Calculated properties

According to rigid-ion Morse (force field), MgNiO2 [I41/amd, tetragonal] (remark: not the ground state) has a volume of 9 Å³/atom.
At the r²SCAN level, Ti3Si2 [P4/mbm] shows a volume of 15 Å³/atom.
According to r²SCAN, CGeZr2 [R-3m, rhombohedral] has a volume of 17 Å³/atom.
At the SOGGA level, BaC2Fe2 [I4/mmm, tetragonal] ((001)-plane biaxial strain: +1.5%) shows a volume of 14 Å³/atom.